DFT results

* KLi2SbSe2S2 (space group Fmm2): r2SCAN+D3(BJ) static dielectric constant 8
* AlAs3Ga3P (space group #25), +1.5% isotropic strain within the (001) plane: r²SCAN (remark: doubtful) static dielectric constant 12
* SeTeZn2 (space group #156): SG4 (remark: doubtful) static dielectric constant 11
* C2N4Si (space group #224), 2 GPa: r2SCAN+D4 static dielectric constant 4
* InO3Y (space group #185): GGA-PBEsol static dielectric constant 13; vs expt.: static permittivity = 10 (hexagonal, 298 K, impedance analysis)
* Li2N2Ti (space group #164): r²SCAN (remark: doubtful) static dielectric constant 155
* AgAlSnTe4 (space group #82): r²SCAN (remark: doubtful) static dielectric constant 12
* Cs4S5Se (space group #8), constrained to the Fr4SeS5 lattice: r²SCAN static dielectric constant 8
* CsKAg2O4 (space group C2), -3% biaxial strain in the (001) plane: GGA-PBEsol static dielectric constant 7
* Mg2S3Sr (space group #164): LDA static dielectric constant 14
* Si2CN4 (space group Aea2), -1% biaxial strain in the (001) plane: GGA-PBEsol static dielectric constant 7
* AlO3Y (space group #74), -3% strain along [100], no Poisson relaxation: r²SCAN static dielectric constant 18; vs expt.: unstrained AlO3Y (orthorhombic, Pnma): static permittivity = 16 (at 1 MHz)
* C4HfSiZr2 (space group #156), +1.5% isotropic strain within the (11-20) plane: GGA-PBEsol (remark: doubtful) static dielectric constant 22
* FrLuO2 (space group #194): GGA-PBEsol static dielectric constant 21
* rock-salt CaO (space group #225), -1.6% isotropic strain within the (111) plane: N12 static dielectric constant 15; vs expt.: unstrained CaO (NaCl type, Fm-3m): static permittivity = 12
* CaCdZn2S4 (space group Amm2), -0.75% uniaxial strain along [100]: r²SCAN static dielectric constant 9